We ran r²SCAN+SOC on neutral Va_{Rh} in RhHg₂ (P4/mmm) (rhodium-rich, 24 atoms/cell) and found that its E_form is 0.7 eV. When neutral Bᵢ in Ba₂Pd₃AgSb₄ (P4̄m2) (supercell size: 30 atoms, reference: pure elements) is calculated with HSE06 (remark: doubtful: it includes the strain energy of another functional's geometry), the E_form is 1.6 eV. When a neutral In vacancy (site 2 of 4) in In4Al3P6As (R3m) (42-atom cell, from the pure elements) is calculated with r2SCAN, the E_form is 4.7 eV. When neutral Va_{Rh} (5-fold site) in Ca₂Rh₃PtSn₄ (P4̄m2) (supercell size: 30 atoms, reference: pure elements) is calculated with BEEF-vdW (remark: doubtful: it includes the strain energy of another functional's geometry), the E_form is 0.8 eV. When neutral Va_{Cu} in Ca₂MgCu₂ (P3̄m1) (supercell size: 30 atoms, reference: pure elements) is calculated with PET-MAD-S 1.6 (machine-learned potential), the E_form is 0.3 eV. When a neutral O vacancy (site 2 of 3) in KCrC4H4O10 (C2/m) (40-atom cell, from the pure elements) is calculated with r²SCAN+rVV10 (remark: doubtful: it includes the strain energy of another functional's geometry), the E_form is 4.6 eV. We ran r2SCAN on neutral Cu_{In} (next to 12 Cu and 4 In) in HfCu₈In₃ (P1) (supercell size: 36 atoms, reference: pure elements) and found that its E_form is 0.2 eV. When a neutral Ti vacancy in La2Ti2O7 (C2/m) (33-atom cell, from the pure elements) is calculated with LDA (remark: doubtful: it includes the strain energy of another functional's geometry), the E_form is 13.4 eV. We ran HSE06 on neutral Va_{In} (11-fold site) in MgNiIn₅ (P4/mmm) (supercell size: 28 atoms, reference: pure elements) (remark: doubtful: it includes the strain energy of another functional's geometry) and found that its E_form is 0.2 eV. We ran r2SCAN on neutral Zn_{As} (5-fold site) in Ba₂Pd₄ZnAs₃ (P4̄m2) (supercell size: 30 atoms, reference: pure elements) and found that its E_form is 0.8 eV. We ran HSE06 on a neutral P vacancy (site 2 of 2) in Ga5P3As2 (Imm2) (50-atom cell, from the pure elements) (remark: doubtful: it includes the strain energy of another functional's geometry) and found that its E_form is 3.9 eV. When a neutral Pt-on-In antisite in Pt3In (P63/mmc) (24-atom cell, In-rich) is calculated with r2SCAN, the E_form is 2.7 eV. When neutral Co_{Rh} in Mn₄RhCo₃ (I4/mmm) (supercell size: 32 atoms, reference: pure elements) is calculated with r²SCAN+rVV10, the E_form is 0.4 eV. When a neutral Si vacancy (site 4 of 5) in Si5C7 (Pm) (24-atom cell, Si-rich) is calculated with vdW-DF (remark: doubtful: it includes the strain energy of another functional's geometry), the E_form is 2.6 eV. When neutral Au_{Ca} in CaAuAl (P31m) (supercell size: 27 atoms, reference: pure elements) is calculated with r2SCAN, the E_form is 1.4 eV. We ran PBEsol on neutral Va_{Ti} (next to 4 Cu, 2 Mo and 8 Ti) in Ti₅MoCu₂ (I4/mmm) (supercell size: 32 atoms, reference: pure elements) and found that its E_form is 2.0 eV.